According to ωB97M-V//ωB97X-D3(BJ), the gas-phase dissociation HfPhCl3⁺ → HfCl3⁺ + Ph (remark: not checked against measurements) has a ΔE of dissociation at 0 K of 2.64 eV. According to transition-state theory on optB88-vdW//r2SCAN+rVV10, the reaction MoCl5 → MoCl4* + Cl* at a full inhibitor layer of acetylacetone (enol) (bound by Hacac → C5H7O2* + ½ H2; 3.4 per nm²), less one molecule per cell, on pristine TiN(100) (1.78 nm² supercell, gas pressure 10 Pa) (remark: not checked against measurements; an unconfirmed saddle; with estimated vibrations) has an Arrhenius activation energy at 400 °C, relative to the adsorbed state of 0.39 eV, a log10 of the first-order rate constant for reaction of the adsorbed species, in s⁻¹, at 400 °C of 10.3, a base-10 logarithm of the reverse rate coefficient in s⁻¹ at 400 °C of -3.2 and a log10 of the probability of reaction per gas-surface collision at 400 °C of 0.0.